First-principles data

- Ni2Co2Ge3Si5 (Cm), Fe_Co (next to 4 Ge and 4 Si), 16.7% Fe doping: DFT (r2SCAN) density of states within about 0.4 eV of the Fermi level 0.256 states/eV per atom
- Al2V3C (P4_132), Cd_Al, 1/8 substitution: DFT-LDA density of states within about 0.4 eV of the Fermi level 0.548 states/eV per atom
- Hf9TaNb2O3 (P-3m1): DFT (r2SCAN) density of states within about 0.4 eV of the Fermi level 0.557 states/eV per atom
- AlAgBaGe2 (I-4m2), neutral Al_Ag, cell size N_atoms = 25: DFT (r2SCAN) density of states within about 0.4 eV of the Fermi level 0.351 states/eV per atom
- Mn5Si3-type Ti5Si3, C_Si, 16.7% C doping: DFT-LDA density of states within about 0.4 eV of the Fermi level 0.680 states/eV per atom
- Zr10IrSb5 (C2), Sc substituting for Zr (site 4 of 6), 1 in 20: DFT (PBEsol) density of states within about 0.4 eV of the Fermi level 0.815 states/eV per atom
- Ir2Nb2Mg (P4/mbm), W_Nb, 1/12 substitution: r2SCAN+SOC density of states within about 0.4 eV of the Fermi level 0.589 states/eV per atom
- Ni4La2GeSb3 (P-4m2): DFT (r2SCAN) density of states within about 0.4 eV of the Fermi level 0.518 states/eV per atom
- LaPdSi (P63/mmc), As substituting for Si, 1 in 8: DFT (r2SCAN) density of states within about 0.4 eV of the Fermi level 0.677 states/eV per atom
- Ca2Al3Si4 (P21), neutral Si interstitial, 36-atom cell: hybrid DFT (HSE06) density of states within about 0.4 eV of the Fermi level 0.317 states/eV per atom
- BiCuAuIn (P3m1), neutral Va_Cu, cell size N_atoms = 36: r2SCAN-L density of states within about 0.4 eV of the Fermi level 0.394 states/eV per atom
- Ti2CN (P-1), O_C (site 1 of 2), 1/6 substitution: HSE12s density of states within about 0.4 eV of the Fermi level 0.279 states/eV per atom
- Ga2Zn5La (Immm), Ge_Ga, 1/8 substitution: DFT (r2SCAN) density of states within about 0.4 eV of the Fermi level 0.248 states/eV per atom
- W2Nb2S3Se5 (Pm), neutral Va_W (next to 2 S and 4 Se), cell size N_atoms = 24: rSCAN density of states within about 0.4 eV of the Fermi level 0.292 states/eV per atom
- A15 AuTa3: DFT (PBEsol) density of states within about 0.4 eV of the Fermi level 1.110 states/eV per atom
- AlB2-type CrB2 (P6/mmm), Ga substituting for Cr, 1 in 8: DFT (r2SCAN) density of states within about 0.4 eV of the Fermi level 0.343 states/eV per atom, spin polarisation near the Fermi level 44.74 %, net spin moment of the cell 14.28 μB, largest spin moment on one atom 2.153 μB
- SrCuGaSi2 (I-4m2), neutral C interstitial, 25-atom cell: DFT (PBEsol) density of states within about 0.4 eV of the Fermi level 0.288 states/eV per atom
- InPtTh (P-62m), neutral Pt_Th, cell size N_atoms = 27: mBEEF density of states within about 0.4 eV of the Fermi level 0.555 states/eV per atom
- IrNb2Si2 (C2/m), Al_Si (next to 1 Ir, 7 Nb and 1 Si), 1/12 substitution: DFT (PBEsol) density of states within about 0.4 eV of the Fermi level 0.476 states/eV per atom
- Nb3Si2 (P4/mbm): AM05 density of states within about 0.4 eV of the Fermi level 0.601 states/eV per atom
- Ag3AsO4 (P-43n), Ni_As, 1/4 substitution: AM05 density of states within about 0.4 eV of the Fermi level 0.417 states/eV per atom, spin polarisation near the Fermi level -13.40 %, net spin moment of the cell 4.873 μB, largest spin moment on one atom 1.812 μB
- CuNiCo4 (P-6), Mn_Cu, 1/6 substitution: DFT (PBEsol) density of states within about 0.4 eV of the Fermi level 1.057 states/eV per atom, spin polarisation near the Fermi level -56.74 %, largest spin moment on one atom 2.654 μB
- Pt12Te15I (R3m): rMS-RPBEl density of states within about 0.4 eV of the Fermi level 0.350 states/eV per atom
- Co2Fe9Mn (P4/mmm), Cu_Fe (site 4 of 4), 1/18 substitution: DFT (r2SCAN) density of states within about 0.4 eV of the Fermi level 0.694 states/eV per atom, spin polarisation near the Fermi level -34.73 %, net spin moment of the cell 57.52 μB, largest spin moment on one atom 2.762 μB
- Rh2SrO6 (P-31m): MS-B86bl density of states within about 0.4 eV of the Fermi level 0.673 states/eV per atom, spin polarisation near the Fermi level -0.33 %, largest spin moment on one atom 0.251 μB
- W4PtCuAl10 (Fmmm), Ge substituting for Al (next to 6 Al, 1 Cu, 1 Pt and 4 W), 1 in 20: hybrid DFT (HSE06) density of states within about 0.4 eV of the Fermi level 0.153 states/eV per atom
- Hf3Si2 (P4/mbm): vdW-DF-C09 density of states within about 0.4 eV of the Fermi level 0.676 states/eV per atom
- CrLa3O (Pm-3m): LAK density of states within about 0.4 eV of the Fermi level 0.913 states/eV per atom, spin polarisation near the Fermi level 3.22 %, largest spin moment on one atom 4.037 μB
- MnRh6SiAs3 (P-6m2): DFT (r2SCAN) density of states within about 0.4 eV of the Fermi level 0.436 states/eV per atom, spin polarisation near the Fermi level -8.43 %, largest spin moment on one atom 4.497 μB
- HfWO4 (I41md): DFT (PBEsol) density of states within about 0.4 eV of the Fermi level 0.374 states/eV per atom
- GeTiTe3, sheet: vdW-DF2 density of states within about 0.4 eV of the Fermi level 0.788 states/eV per atom, spin polarisation near the Fermi level 40.84 %, largest spin moment on one atom 0.422 μB
- ZrS (P4/nmm), W_Zr, 25% W doping: WC (remark: doubtful: the average over energy may be far from the value at the Fermi level itself, and can even change the other way) density of states within about 0.4 eV of the Fermi level 0.668 states/eV per atom